Calculated properties

At the r2SCAN, static, by perturbation theory level, triclinic Be2LiCsI3Br3 (No. 1) shows a powder's static d of 1.95 pm/V and a static d for like polarisations in the best direction of 3.92 pm/V. At the r2SCAN, static, by perturbation theory level, triclinic Be2LiCsI4Cl2 (No. 1) shows a powder's static d of 1.44 pm/V and a static d for like polarisations in the best direction of 2.35 pm/V. According to r2SCAN, static, by perturbation theory, monoclinic GeNb9O9Br20F (No. 8) has a powder's static d of 44.34 pm/V and a largest static d for like polarisations of 101.62 pm/V. At the r2SCAN, static, by perturbation theory level, monoclinic magnesium aluminum telluride Mg4Al2Te7 (No. 5) shows a powder's static d of 14.99 pm/V and a static d for like polarisations in the best direction of 21.41 pm/V.